Computed values

tetragonal AlAg4(1 0 1) slab [#87], 10.2 Å film by PBEsol (remark: doubtful) -> density of states within about 0.2 eV of the Fermi level 0.343 states/eV per atom